{"compound": "beta-Ga₂O₃", "system": "silver at the gallium position (Ag_{Ga}), charge -1, spin 1/2, on the Ga site with 6 O at a mean 2.00 Å, about C1 symmetry, nucleus: O with 3 Ga at 1.85 to 2.07 Å and 1 Ag at 2.14 Å, 2.14 Å from the atom with the most spin", "method": "DD-PBE0 on HSE06 geometries", "a_iso(¹⁷O) [MHz]": -55.8, "uniaxial hyperfine constant b of the oxygen-17 nucleus (A∥ = a + 2b) [MHz]": -21.4, "nuclear quadrupole coupling constant of ¹⁷O [MHz]": -2.17, "spin density integrated over the atom's Voronoi cell [electrons]": 0.123}
{"compound": "HfO2", "space_group": "Pca21", "system": "Si on Hf's site next to a vacancy of O, charge -1, spin 1/2, on the O site with 3 Hf at a mean 2.10 Å, about C1 symmetry, nucleus: O with 1 Si at 1.74 Å and 2 Hf at 2.07 to 2.20 Å, 1.74 Å from the atom with the most spin", "method": "r²SCAN on HSE06 geometries", "remark": "the electron may be partly the host's own; in a test radical the isotropic part was over 25% off the all-electron value", "a_iso(¹⁷O) [MHz]": -10.9, "uniaxial hyperfine constant b of the oxygen-17 nucleus (A∥ = a + 2b) [MHz]": -4.09}